compound; space group; case; theory; remark; surface formation energy [J m-2]
GeSi2N4; P21/m; (010) surface, 4.4 Å film; DFT (PBEsol); -; 2.72
tetragonal Ba2TiO4 (barium orthotitanate); I4/mmm; (001)-oriented surface, d_slab = 6.7 Å; DFT (PBE); -; 0.34
CoNiSi2; Pmm2; (110) surface, 4.3 Å film; SevenNet-l3i5 (machine-learned potential); -; 1.12
trigonal Al2AsGaP2(11-20) slab; P3m1; d_slab = 3.9 Å; PBEsol+D3(BJ); doubtful: it includes the strain energy of another functional's geometry; 0.99
beta-iron monoboride(001) slab; -; d_slab = 6.0 Å; BLYP; doubtful: it includes the strain energy of another functional's geometry; 1.96
rhombohedral ZnSiN2 (zinc silicon nitride); R3m; (11-20)-oriented surface, d_slab = 7.6 Å; DFT (PBE); -; 0.99
cubic GeMo(001) slab; P213; d_slab = 4.9 Å; DFT (PBE); doubtful: it includes the strain energy of another functional's geometry; 1.46
Al2Se3; Cc; (010) surface, 13.4 Å film; DFT (PBEsol); -; 0.42
cubic BiInIr(110) slab; F-43m; d_slab = 11.4 Å; r2SCAN meta-GGA; doubtful: it includes the strain energy of another functional's geometry; 0.80
GaAlPSb; R3m; (11-20) surface, 6.1 Å film; PET-OMAD-S (machine-learned potential); -; 0.67
trigonal C2GeMo(11-20) slab; P3m1; d_slab = 6.4 Å; r2SCAN meta-GGA; doubtful: it includes the strain energy of another functional's geometry; 1.93
LuYO3; P3m1; (11-20) surface, 7.2 Å film; DFT (PBE); -; 1.38